Calculated properties

MoCrCaO4 (space group Pmmn, no. 59) by r²SCAN+U -> largest atomic moment 2.41 μB, magnetisation 0.00 T, lead of parallel spins over the best other order -124 meV per magnetic atom
TbNaO2 (space group R-3m, no. 166) by DFT (r2SCAN) -> energy of formation -3.0 eV/atom